DFT results

Crystal	Space group	System	Theory	Remark	Result
the gas-phase reaction CH2CHOH → CH2CHO + H	-	-	ωB97M-V//PBE0-D3(BJ)	not checked against measurements	enthalpy of reaction at 298 K 354.5 kJ mol⁻¹
β-Si3N4(0001) with 6.0 OH/nm² and 6.0 NH/nm²	-	reaction Ru(acac)2(CO)2 → Ru(acac)2(CO)* + CO (Ru(acac)2(CO)2 = bis(acetylacetonato)dicarbonylruthenium), 1.50 nm² cell, gas at 10 Pa	transition-state theory on optB88-vdW//r²SCAN+rVV10	r2SCAN+rVV10 missed its lab check on sticking probabilities; a lower path may exist; the saddle may be that of another motion; the slab has a lower form; with estimated vibrations	log10 of the first-order rate constant for reaction of the adsorbed species, in s⁻¹, at 250 °C -6.0
11-cation-layer free-standing (11-20) slab of hexagonal wurtzite GaN (P63mc)	-	bare	r²SCAN+rVV10	not checked against measurements	surface stress along the 5.19 Å cell edge (tensile positive) -0.83 N/m; in-plane surface stress normal to the 5.19 Å lattice vector (positive = tensile) -0.76 N/m; abs. shear surface stress (along the 5.19 Å cell axis) 0.01 N/m
ordered Hf0.5Zr0.5O2	Pc	complex formed by a carbon dopant on an oxygen site and a silicon dopant on a hafnium site, polar orthorhombic phase, Hf and Zr in alternate (001) planes, charge -2, on the O site with 2 Hf at 2.13 to 2.25 Å and 2 Zr at 2.13 to 2.26 Å, atom: C with 1 Si at 1.82 Å, 2 Zr at 2.17 to 2.25 Å and 1 Hf at 2.29 Å, part of the defect	PBEsol ΔSCF on r²SCAN geometries	such values missed their lab check	C 1s XPS chemical shift vs. C on the O site (q = -2) 0.58 eV
amorphous SiO2 with 4.1 OH per nm²	-	inhibitor layer of pivalic acid (bound by tBuCOOH + OH* → C5H9O2* + H2O), 1.45 nm² cell	optB88-vdW//r²SCAN+rVV10	r2SCAN+rVV10 missed its lab check on layers' densities and losses; one patch of a glass that a learned potential made; the slab has a lower form	saturation coverage θ_sat (filled until no sites remain or further molecules gain over 0.7 eV less than the first) 2.8 molecules per nm²
4H-SiC(0001), with one H on each top Si atom, after adsorbing 1.0 HF per nm²	-	removal of one surface atom as SiF(g), 0.98 nm² cell	RPBE//r²SCAN+rVV10	not checked against measurements; a rebuilt layer, which a real surface needn't reach; an upper bound; on the hexagonally stacked one of this polytype's two terraces	minimum removal energy over the sites sampled, any ligands coming from the surface 8.49 eV
hydrogen interstitial in melt-quenched amorphous InGaZnO4 (3 K/ps)	-	31 sampled sites that can trap electrons, Fermi level at the conduction band minimum	HSE06 (relaxed in HSE06)	a learned potential made the glass	fraction of sites for which q = +1 is the stable charge state 100 %
H⁻ + NiI⁺ ion-pair channel of gas-phase NiHI under electron impact	-	-	B2GP-PLYP-D3(BJ)//ωB97X-D3(BJ)	not checked against measurements; a ground state's spin is unsure; an electronic state is unsure	thermochemical reaction threshold ΔE(0 K) 10.38 eV
diamond cubic Si	Fd-3m	substitutional iron dopant, charge +1, spin 3/2, about Cs symmetry, nucleus: Si with 4 Si at 2.36 to 2.37 Å, 5.98 Å from the atom with the most spin, mean of 2 alike	HSE06	not fully relaxed; may be spin-contaminated; not a gapped ground state in this method; sensitive to the k-mesh	site spin magnetisation (Voronoi-cell integration) -0.019 electrons; atomic s spin population ρs (PAW sphere) -0.001 electrons; integrated p spin density inside the atomic PAW sphere -0.008 electrons
an adlayer of atomic Sc on Al/Sc-terminated Al3Sc(111)	-	1.16 nm² cell	r²SCAN+rVV10//rev-vdW-DF2	not checked against measurements; lies above a mixture of thinner and denser layers in rev-vdW-DF2	mean formation energy per adsorbate at 6.9 per nm², against Sc(s) 0.05 eV
reaction Ti(N(CH3)2)4* → Ti(N(CH3)2)3* + N(CH3)2* on Si-terminated C54-TiSi2(111) precovered with 8.8 Si per nm²	-	1.82 nm² cell	harmonic transition-state theory on r²SCAN+rVV10//rev-vdW-DF2	the same calculation in rev-vdW-DF2 missed its lab check on clean surfaces' barriers; the barrier may be far too high, as the path may not begin at the reactant's lowest pose; the search may have missed a lower arrangement of the layer; DFT didn't follow the whole path	log10 of the forward rate constant in s⁻¹ at 200 °C 3.1; log10 of the forward rate constant in s⁻¹ at 300 °C 4.9; log10 of the forward rate constant in s⁻¹ at 400 °C 6.3; base-10 logarithm of the reactive sticking coefficient at 300 °C -0.3
amorphous 1:3:2 indium-gallium-zinc oxide	-	Ga atom (bonded to 4 O; 3.60 Å from the defect) at an O vacancy holding two H (charge 0; as two H on metals; the missing O was bonded to 2 In and 1 Ga; nearest metals In at 1.8 Å, Ga at 1.8 Å, In at 2.3 Å, Ga at 3.1 Å and Ga at 3.2 Å)	HSE06 on r²SCAN geometries	such values missed their lab check; a learned potential made the glass	⁷¹Ga C_Q -16.4 MHz
tetragonal (P4mm) BaTiO3(001) sandwiched between SrO-terminated SrIrO3(001) electrodes under short-circuit conditions	-	17 cation planes thick, ending in TiO2, cubic perovskite SrIrO3 strained to fit the film, abrupt single-domain model, planes counted from the interface that the polarization points away from	r²SCAN+rVV10	not checked against measurements	DOS at the Fermi level in cation layer 1 0.012 per eV per cation; DOS at the Fermi level in cation layer 2 0.0016 per eV per cation; DOS at the Fermi level in cation layer 3 0.00018 per eV per cation; DOS at the Fermi level in cation layer 4 1.3e-05 per eV per cation; DOS at the Fermi level in cation layer 5 2.9e-06 per eV per cation; DOS at the Fermi level in cation layer 6 2.4e-07 per eV per cation
gaseous HfF3(NMe2)⁺	-	doublet, cation of: (dimethylamido)trifluorohafnium	ωB97X-D3(BJ)	a structure keeps a stray imaginary mode	hafnium–fluorine distance (centre to ligand) 1.878 Å; Hf–N interatomic distance 2.209 Å; θ_min(F–Hf–F) 114 deg; maximum bond angle θ(F-Hf-F) 115 deg; θ_min(F–Hf–N) 103 deg; widest F–Hf–N angle 104 deg
h-BN	-	lead dopant on a boron site, with the pure elements as reservoirs	rev-vdW-DF2 with HSE06 band edges	not converged with the cell's size; not checked against measurements	defect formation energy at mid-gap 8.00 eV; defect charge state q (EF at midgap) -1 e
a-Ga-Zn-O (Ga:Zn = 1:2) containing an Cl_i defect	-	at a site where it rests at charge -1 as a chloride ion, with Cl bonded to Ga at 2.44 Å, Zn at 2.77 Å, Fermi level at the conduction band minimum, against ½Cl2	DD-PBE0	a learned potential made the glass; not checked against measurements; one site in one model	energy of formation for charge state -1 -1.92 eV
adlayer of MoCp on Mo/Si-terminated tetragonal MoSi2(110)	-	1.61 nm² cell	r²SCAN+rVV10//rev-vdW-DF2	not checked against measurements	average formation energy per adsorbed species at 0.6 per square nanometre, referred to solid molybdenum and the gases CH4 and H2 5.67 eV; average formation energy per adsorbed species at 1.9 per square nanometre, referred to solid molybdenum and the gases CH4 and H2 5.30 eV; average formation energy per adsorbed species at 2.5 per square nanometre, referred to solid molybdenum and the gases CH4 and H2 5.46 eV; average formation energy per adsorbed species at 3.7 per square nanometre, referred to solid molybdenum and the gases CH4 and H2 5.61 eV; average formation energy per adsorbed species at 4.3 per square nanometre, referred to solid molybdenum and the gases CH4 and H2 5.72 eV
gas-phase dissociative ionization e⁻ + tBuCl → CH3CCl(CH2)CH3⁺ (rearranged) + H + 2 e⁻	-	parent molecule: tert-butyl chloride	PBE0-D3(BJ)//ωB97X-D3(BJ)	-	thermochemical reaction threshold ΔE(0 K) 11.10 eV
Si–Cl bond cleavage in SiCl3-Cl by HF2⁻ in aqueous solution	-	3 further explicit waters, etchant at 1 mol/L, an alternative to the lowest path found, associative path	ωB97M-V/C-PCM//B3LYP-D4	this method missed its lab check	activation free energy at 25 °C (largest rise from the reactants or any earlier minimum) 48.4 kJ mol⁻¹
OH* → H* + O* on Co(0001)	-	-	harmonic transition-state theory on rev-vdW-DF2	this method missed its lab check on barriers	log10 of the forward rate constant in s⁻¹ at 200 °C 4.2; log10 of the forward rate constant in s⁻¹ at 300 °C 5.7; log10 of the forward rate constant in s⁻¹ at 400 °C 6.8; lg(k_rev/s⁻¹) at 300 °C, site-normalised, unit coverages 2.6
F⁺ fragment ion production via e⁻ + CrF3 → CrF2 + F⁺ + 2e⁻ in the gas phase	-	-	PBE0-D3(BJ)//ωB97X-D3(BJ)	not checked against measurements	thermochemical reaction threshold ΔE(0 K) 21.99 eV
loss of one O atom from adsorbed WOI2 to the W(110) surface, leaving WI2* and O*	-	-	harmonic transition-state theory on RPBE//rev-vdW-DF2	a bond is so stretched that an adsorbate may be little more than its pieces; further bonds break past the saddle	lg(k_rev/s⁻¹) at 300 °C, site-normalised, unit coverages 2.0
bare (010) surface of NiSi (space group Pnma, b < a and b < c)	-	F atom (bonded to Si of the surface) of adsorbed atomic F, coverage 0.89 per nm²	r²SCAN ΔSCF on r²SCAN+rVV10 geometries	not checked against measurements; the thin slab distorts; the surface is metastable, as it has a lower form	chemical shift of the fluorine 1s binding energy relative to fluorine bonded to hydrogen in HF vapour, corrected by adding the work function of the adsorbate-free surface -4.51 eV; F 1s binding-energy shift excluding final-state relaxation, relative to F bound to H in gaseous HF and aligned to the vacuum level by adding the adsorbate-free work function 0.03 eV; screening term in ΔEB(F 1s) relative to H-bound F in HF(g), with the adsorbate-free work function φ added to the Fermi-referenced EB -4.54 eV
isolated system of one neutral fluorine atom and one neutral zirconium atom	-	lowest electronic state found, head-on collision, by centre-of-mass energy	scalar-relativistic PBE0	not checked against measurements	distance of closest approach r0 at E = 1 eV 1.378 Å; distance of closest approach r0 at E = 3 eV 1.338 Å; distance of closest approach r0 at E = 10 eV 1.236 Å; distance of closest approach r0 at E = 30 eV 1.073 Å; distance of closest approach r0 at E = 100 eV 0.854 Å; distance of closest approach r0 at E = 300 eV 0.660 Å
H atom adsorbed on the Ir(111) surface	-	-	RPBE//rev-vdW-DF2	the same calculation in rev-vdW-DF2 missed its lab check	formation energy relative to H2(g) -0.37 eV
the gas-phase reaction ZnMe(dmae) → ZnMe + dmae	-	dmae: 2-dimethylaminoethoxo	a collision-limit estimate on ωB97M-V//PBE0-D3(BJ)	not checked against measurements; unsure, as CCSD(T) disagrees	upper-limit estimate of log10(k∞ / s⁻¹) at T = 200 °C -25.8; upper-limit estimate of log10(k∞ / s⁻¹) at T = 300 °C -17.9; upper-limit estimate of log10(k∞ / s⁻¹) at T = 400 °C -12.4
an extra N atom in amorphous WN	-	mean over cells, without zero-point energy	r2SCAN	not checked against measurements; a cell of the glass isn't fully settled; a saddle's energy may be too low, if the glass itself settled; one hop may have a higher saddle; leaves out a cell with no converged saddle; exchange with the host's own atoms wasn't searched, and may be easier; for H in metallic glasses such barriers are mostly above the measured ones; a learned potential made the glass	Ea,perm (per atom, vs. N2 gas) 2.19 eV; activation barrier for diffusion 2.76 eV
gas-phase reaction Ir(acac)3 → Ir(acac)2(CH3) + CH3C(O)CHCO	-	acac: acetylacetonate	ωB97M(2)//PBE0-D3(BJ)	the same calculation in ωB97M-V missed its lab check on main-group barriers; a bond opens before this saddle, over an unknown barrier	single-step activation enthalpy at 298 K 370.0 kJ mol⁻¹
BaRh2B2	I4/mmm	r2SCAN structure	LAK	-	average Fermi velocity 5.75 ×10⁵ m/s
otherwise bare Si0.5Ge0.5(001)-2×1 surface, biaxially strained by −2.0% to match the in-plane lattice of Si	-	reaction SiCl2* → SiCl* + Cl* (decomposition of an adsorbed fragment; the group's Cl moves to a surface Ge atom that is bonded to its site) bridging neighbouring atoms of two dimers in one row (Si and Si), 2.36 nm² cell	transition-state theory on r²SCAN+rVV10	this method missed its lab check on barriers; one random arrangement of the alloy; the reference surface relaxed to a lower form	log10 of the rate coefficient for crossing the barrier, in s⁻¹, at 400 °C 7.3; log10 of the rate coefficient for crossing the barrier, in s⁻¹, at 600 °C 8.5; log10 of the rate coefficient for crossing the barrier, in s⁻¹, at 800 °C 9.3; log10 of the rate coefficient for crossing the barrier, in s⁻¹, at 1000 °C 9.8
the gas-phase reaction AlBr2I → AlBrI + Br	-	-	rev-vdW-DF2//PBE0-D3(BJ)	not checked against measurements	enthalpy of reaction at 298 K 381.0 kJ mol⁻¹
baddeleyite-type HfO2	-	tantalum interstitial, charge -2, spin 1/2, about C1 symmetry, nucleus: O with 4 Hf at 2.15 to 2.27 Å and 1 Ta at 2.22 Å, 2.22 Å from the atom with the most spin	r²SCAN on HSE06 geometries	this charge is never the stable one; the sign means little, as η is near 1	¹⁷O quadrupole coupling constant 1.69 MHz